Computed values

| Crystal | System | Functional | Remark | Result |
|---|---|---|---|---|
| perovskite SrTiO3 with 6 Ba for Sr and 6 Zr for Ti in 8 formula units | one quasi-random cell, stress-free, space group Cm, pseudocubic axes a ≤ b ≤ c, single domain at 0 K and fixed strain | DFT-LDA | not checked against measurements; the cell is polar, so this may be a frozen ferroelectric's response; omits the quantum motion that keeps real SrTiO3 non-polar | dielectric constant along b between fields of ±1 MV/cm 66.8; b-axis induced polarization at E = 1 MV/cm (stiffer bias polarity) 5.45 μC/cm²; energy stored per unit volume in a 1 MV/cm field along the stiffer of the ±b directions 2.67 J/cm³; field-induced polarization at 1 MV/cm along b in the softer sense 6.21 μC/cm²; b-axis energy storage density (ESD) at 1 MV/cm in the softer sense 3.13 J/cm³ |
| (Sc, Cl) co-doped anatase TiO₂ (1 Sc_Ti + 1 Cl_O in 16 f.u.) | most stable arrangement found, zero stress, space-group symmetry Pm, ideal anatase cell axes ordered a ≤ b, clamped single domain, 0 K | DFT (PBEsol) | the same calculation in r2SCAN+rVV10 missed its lab check; the cell is polar, so this may be a frozen ferroelectric's response | dielectric constant along b between fields of ±1 MV/cm 74.1; b-axis polarization induced by an electric field of 1 MV/cm 6.47 μC/cm²; energy storage density at 1 MV/cm along b 3.14 J/cm³ |
| a (001) superlattice of perovskite SrTiO3 and SrHfO3 | 1 and 3 cation planes in turn, stress-free, space group Pc, pseudocubic axes a ≤ b, single domain at 0 K and fixed strain | r2SCAN+rVV10 with PBEsol's Born charges and ε∞ | not checked against measurements; the cell is polar, so this may be a frozen ferroelectric's response; omits the quantum motion that keeps real SrTiO3 non-polar | dielectric constant κ normal to the layers, averaged over the field range ±1 MV/cm 33.9; polarization induced by 1 MV/cm normal to the layers, in the stiffer sense 2.91 μC/cm²; energy density stored at 1 MV/cm normal to the layers, in the stiffer sense 1.45 J/cm³; ΔP(1 MV/cm) normal to the layers, softer sense 2.92 μC/cm²; energy density stored by a 1 MV/cm field perpendicular to the layers, in the softer (more polarizable) sense 1.46 J/cm³ |
| anatase TiO2 with 1 Nd for Ti and 1 F for O in 16 formula units | lowest arrangement found, stress-free, space group P1, the ideal anatase cell's axes a ≤ b, single domain at 0 K and fixed strain | r2SCAN+rVV10 with PBEsol's Born charges and ε∞ | this method missed its lab check; the cell is polar, so this may be a frozen ferroelectric's response | dielectric constant along b between fields of ±1 MV/cm 61.2; b-axis induced polarization at E = 1 MV/cm (stiffer bias polarity) 5.26 μC/cm²; energy stored per unit volume in a 1 MV/cm field along the stiffer of the ±b directions 2.61 J/cm³; field-induced polarization at 1 MV/cm along b in the softer sense 5.40 μC/cm²; b-axis energy storage density (ESD) at 1 MV/cm in the softer sense 2.71 J/cm³ |